r²SCAN+rVV10 predicts that Ga substituting for Sn (site 1 of 2) in HfSn2Pt2S10 (P3m1) (1 in 6) has a ΔE_sub of 0.54 eV.
vdW-DF2 predicts that Mg4SnSe5 (Imm2) (remark: doubtful: it includes the strain energy of another functional's geometry) has a formation energy per atom of -1.17 eV/atom.
optB88-vdW gives the (010) face of GaAl2As3 (Pmn21) (12.1 Å film) (remark: doubtful: it includes the strain energy of another functional's geometry) a surface formation energy of 0.88 J/m^2.
PBEsol predicts that Al2B4AsP3Sb2 (Cm) has a formation energy per atom of 0.02 eV/atom.
HSE06 gives the (100) surface of Na2CN2 (C2/m) (7.1 Å film) a surface formation energy of 0.59 J/m^2.
SevenNet-l3i5 (machine-learned potential) gives a neutral Nb-on-As antisite (next to 6 Nb) in TaNb7As3P5 (C2) (32-atom cell, from the pure elements) a defect formation enthalpy ΔHf of 3.59 eV.
BEEF-vdW predicts that the (100) face of In4GaTe4Se (Imm2) (8.5 Å film) has a WF of 4.67 eV.
WC predicts that the (10-10) surface of BaNiGa2 (R-3m) (7.2 Å film) (remark: doubtful: it includes the strain energy of another functional's geometry) has a surface formation energy of 1.15 J/m^2.
M05-2X gives a neutral Ga-on-In antisite (site 1 of 2) in In4GaAl3Sb8 (R3m) (32-atom cell) a theoretical widest gap in the density of states around EF of 2.813 eV and a theoretical gap between the highest occupied and lowest unoccupied levels of 2.813 eV.
SG4 gives the (0001) face of Sc2Ni6Si (P-3m1) (10.6 Å film) a N(E) within ~0.2 eV of EF of 0.465 states/eV per atom.
r2SCAN predicts that Cd2Hg4Zn6Te5Se7 (C2) has a directionally averaged hole effective mass (harmonic mean) of 0.149 m0 and an enthalpy of mixing ΔH_mix from the Pmm2 end members CdHg2Zn3Se6 and CdHg2Zn3Te6 of 7.164 meV/atom.
HSE06 gives the (0001) face of Fe2Ni7 (P-31m) (18.1 Å film) a maximum site-projected spin moment of 3.279 Bohr magnetons.
LDA gives YAsO (Imm2) a N(E) within ~0.2 eV of EF of 0.184 states/eV per atom.
r²SCAN+rVV10 predicts that NiNb2S6 (C2/m) has an average layer spacing d_avg of 5.885 Å.
MS-PBEl predicts that Co8Fe4Si3Ge (P4/mmm) has a N(E) within ~0.4 eV of EF of 0.452 states/eV per atom and a maximum site-projected spin moment of 3.098 Bohr magnetons.
r²SCAN+rVV10+SOC predicts that La8Pt5AuPb2 (Fmm2) (remark: doubtful: it includes the strain energy of another functional's geometry) has a formation energy per atom of -1.01 eV/atom.
r2SCAN predicts that the (10-10) face of ScPd2In2 (P-3m1) (11.8 Å film) has a WF of 4.49 eV.
HISS+SOC predicts that the (11-20) face of Ga3AlPAs3 (P3m1) (5.9 Å film) has a theoretical band gap of 1.79 eV.
HLE16 predicts that CuNb2O6 (copper niobate) (P-1) (remark: not the ground state; doubtful) has a directionally averaged hole effective mass (harmonic mean) of 1.522 m0.
LDA gives the neutral H_i defect in TiTaRuAl5 (P4/mmm) (32-atom cell, from the pure elements) (remark: doubtful: it includes the strain energy of another functional's geometry) a defect formation enthalpy ΔHf of -0.23 eV.
WC predicts that AlGaP2Te4Se4 (P1) (remark: doubtful: it relaxed to a cell whose proportions differ from the given one's by over 8%) has an electron band mass of 0.65 m0.
DD-RSH-CAM predicts that Ba2Bi2O7 (Imma) has a theoretical widest gap in the density of states around EF of 2.269 eV and a theoretical gap between the highest occupied and lowest unoccupied levels of 2.269 eV.
r²SCAN+D3(BJ) predicts that Hf2TaSe6 (R-3) has a volumetric mass density of 7.822 g/cm^3, a nearest-neighbor distance averaged over all atoms of 2.616 Å, an a-axis length of 6.318 Å, a c of 18.64 Å and a mean bond length at the Hf site for 6-fold coordination of 2.654 Å.
PBEsol predicts that the (11-20) surface of ScAl2 (P6/mmm) (11.1 Å film) has a WF of 4.32 eV.